Compound & Case & Method & Remark & Result \\
\hline
In$_2$O$_3$ in the amorphous state & In atom (bonded to 6 O; to 5 O without the defect; 3.84 Å from the defect) at an O vacancy holding one H (charge +1; as H on metal; the missing O was bonded to 4 In; nearest metals In at 2.2 Å, In at 2.2 Å, In at 2.4 Å, In at 2.6 Å and In at 3.6 Å) & r2SCAN & such values missed their lab check, which had only other elements; a learned potential made the glass; includes a lasting rearrangement of the glass; the sign means little, as η is near 1 & ¹¹⁵In NQCC (C_Q) 258 MHz; η$_Q$ 0.95 \\
a-In–Ga–Zn–O with cation ratio In:Ga:Zn = 2:2:1 & In atom (bonded to 6 O at 2.08 to 2.47 Å), non-defective cell, melt-quench realization 1 & HSE06 on r²SCAN geometries & such values missed their lab check, which had only other elements; a learned potential made the glass & ¹¹⁵In NQCC (C_Q) -189 MHz \\